DFT results

With r2SCAN+U, we obtain for V2O3F (Amm2) a per-axis rms displacement of V atoms from equilibrium at 0 K of 0.037 Å, a per-axis rms displacement of O atoms from equilibrium at 0 K of 0.054 Å and a per-axis rms displacement of F atoms from equilibrium at 0 K of 0.057 Å. Calculations on Li5TaO5 (C2/m) with r²SCAN yield a per-axis rms displacement of Li atoms from equilibrium at 0 K of 0.082 Å, a per-axis rms displacement of Ta atoms from equilibrium at 0 K of 0.028 Å and a per-axis rms displacement of O atoms from equilibrium at 0 K of 0.057 Å. With r2SCAN+rVV10, we obtain for AgCdGaTe3 (Cm) a per-axis rms displacement of Ag atoms from equilibrium at 0 K of 0.054 Å, a per-axis rms displacement of Cd atoms from equilibrium at 0 K of 0.049 Å, a per-axis rms displacement of Ga atoms from equilibrium at 0 K of 0.048 Å and a per-axis rms displacement of Te atoms from equilibrium at 0 K of 0.043 Å. With r2SCAN+rVV10, we obtain for Mn2VS6 (C2/m) a per-axis rms displacement of Mn atoms from equilibrium at 0 K of 0.042 Å, a per-axis rms displacement of V atoms from equilibrium at 0 K of 0.052 Å and a per-axis rms displacement of S atoms from equilibrium at 0 K of 0.050 Å.